Y₂SSe₂ (010) (Immm), 8.4 Å thick by DFT (PBEsol) → surface energy γ 0.48 J/m²
Pt6PdSn (P4/mmm), neutral Sn vacancy, 32-atom cell by MS-B86bl → density of electronic states g(E) within roughly 0.4 eV on either side of the Fermi level 1.075 states/eV per atom
CoPt₅ (Amm2), substitutional Pd on the Pt site (site 3 of 5), 1/30 substitution by PBEsol+DMFT → maximum PM-phase persistent d-shell moment 1.772 μ_B, maximum short-time (τ = 0) d-shell moment 1.991 μ_B
Cd₄SeTe₂S (Pm) by DFT (LDA) → heat of formation -0.45 eV per atom
Ti₂Sn (P6₃/mmc), substitutional Mg on the Ti site (11-fold site), 1/24 substitution by DFT (LDA) (remark: doubtful: it includes the strain energy of another functional's geometry) → ΔE_sub 1.12 eV
MgZr3Ti2 (P4/mmm), neutral Zr-on-Mg antisite, 24-atom cell, from the pure elements by hybrid DFT (HSE06) (remark: doubtful: it includes the strain energy of another functional's geometry) → energy of formation 1.01 eV
In₄NP₃, thin (112̄0)-oriented layer, t ≈ 10 Å, outermost P atoms replaced with As by DFT (PBEsol) → ionization potential (IP) 5.04 eV
Sr₂AgGa (P4/mmm) by v2-sregTM → density of electronic states g(E) within roughly 0.2 eV on either side of the Fermi level 0.740 states/eV per atom